Simulation summary

Calculations on an O atom (bonded to 3 Ga; 3.49 Å from the defect) at an O vacancy (charge 0; the missing O was bonded to 3 Ga; nearest metals Ga at 1.4 Å, Ga at 1.8 Å, Ga at 2.2 Å, Ga at 2.8 Å and Ga at 3.0 Å) in amorphous Ga2O3 with LAK on r²SCAN geometries (remark: such values missed their lab check; a learned potential made the glass) yield a NQCC C_Q for ¹⁷O of 5.00 MHz. Calculations on a H interstitial defect adjacent to a N-for-O substitution in hexagonal lanthanum oxide (charge +1, spin 1/2, on the O site with 6 La at a mean 2.73 Å, about C1 symmetry, nucleus: La with 6 O at 2.32 to 2.76 Å and 1 N at 2.80 Å, 2.8 Å from the atom with the most spin) with r²SCAN on HSE06 geometries (remark: this charge is never the stable one; the isotropic part lacks core polarization) yield a ¹³⁹La Fermi contact hyperfine coupling of -17.9 MHz and a lanthanum-139 axial hyperfine parameter b (with A∥ = a + 2b) of -1.24 MHz. With DFT (PBEsol), we obtain for vacancy-assisted diffusion of substitutional C on O sites in cubic yttrium oxide (path: the lowest for long-range travel, charge -2) (remark: not checked against measurements) a migration energy barrier of 2.13 eV. With r²SCAN+rVV10, we obtain for the reaction O-H* + O-Co(iPr-amd)* → (O)2Co* + HiPr-amd (later ligand exchange; following O-H* + Co(iPr-amd)2 → O-Co(iPr-amd)* + HiPr-amd; the grafted Co is bonded to one O of the surface; iPr-amd = N,N'-diisopropylacetamidinato) on amorphous SiO2 with 4.1 OH per nm² (1.45 nm² cell) (remark: one patch of a glass that a learned potential made; the reference surface isn't in its lowest form) a net Bader charge of the reacting O atom at the saddle point of -1.50 e, a net Bader charge of the reacting H atom at the saddle point of 0.63 e and a net Bader charge of the reacting Co atom at the saddle point of 1.25 e.